Formula & Space group & Method & Remark & Result \\
\hline
AuCuSn2 & Pnnm & MACE-MPA-0 (machine-learned potential) & - & arithmetic mean of the Voigt and Reuss shear moduli 20.12 GPa; polycrystalline Young's modulus (Hill) 55.33 GPa \\
Ti$_2$GeO$_6$ & C222, no. 21 & rigid-ion Morse (force field) & - & arithmetic mean of the Voigt and Reuss shear moduli 18.57 GPa; polycrystalline Young's modulus (Hill) 52.40 GPa; highest zone-center phonon frequency of the computed cell 1006 cm^-1; Poisson's ratio (Voigt–Reuss–Hill average) 0.411; polycrystalline longitudinal sound velocity 6.813 km s⁻¹; S-wave velocity of the polycrystalline material 2.652 km s⁻¹ \\
Mg3ZnSn2Si2O12 & R3 & MACE-MPA-0+D3(BJ) (machine-learned potential) & - & arithmetic mean of the Voigt and Reuss shear moduli 76.45 GPa; polycrystalline Young's modulus (Hill) 198.2 GPa; single-crystal elastic constant C11 327.0 GPa; single-crystal elastic constant C12 133.9 GPa; single-crystal elastic constant C13 75.52 GPa; single-crystal elastic constant C33 257.9 GPa \\
In2GaAlSb4 & P3m1 & DFT (PBEsol) & doubtful & arithmetic mean of the Voigt and Reuss shear moduli 19.27 GPa; polycrystalline Young's modulus (Hill) 50.85 GPa; single-crystal elastic constant C11 71.73 GPa; single-crystal elastic constant C12 41.85 GPa; single-crystal elastic constant C13 25.53 GPa; single-crystal elastic constant C33 94.19 GPa \\
TaAsO5 & C2/c & MACE-MPA-0 (machine-learned potential) & doubtful: it relaxed to a cell whose proportions differ from the given one's by over 8% & arithmetic mean of the Voigt and Reuss shear moduli 35.05 GPa; polycrystalline Young's modulus (Hill) 88.56 GPa; highest zone-center phonon frequency of the computed cell 979.9 cm^-1; Poisson's ratio (Voigt–Reuss–Hill average) 0.264; polycrystalline longitudinal sound velocity 4.500 km s⁻¹; S-wave velocity of the polycrystalline material 2.550 km s⁻¹ \\
ZnSnBr$_6$ & R3, no. 146 & PET-OMAD-S+D3(BJ) (machine-learned potential) & - & arithmetic mean of the Voigt and Reuss shear moduli 11.31 GPa; polycrystalline Young's modulus (Hill) 28.39 GPa; single-crystal elastic constant C11 45.01 GPa; single-crystal elastic constant C12 16.08 GPa; single-crystal elastic constant C13 6.97 GPa; single-crystal elastic constant C33 30.00 GPa \\
MnFeB$_2$ & Pmn2$_1$, no. 31 & MACE-MPA-0 (machine-learned potential) & - & arithmetic mean of the Voigt and Reuss shear moduli 181.1 GPa; polycrystalline Young's modulus (Hill) 421.2 GPa \\
Ge$_3$Si$_3$N$_8$ & Cc, no. 9 & PET-OMat-S (machine-learned potential) & - & arithmetic mean of the Voigt and Reuss shear moduli 107.7 GPa; polycrystalline Young's modulus (Hill) 271.3 GPa \\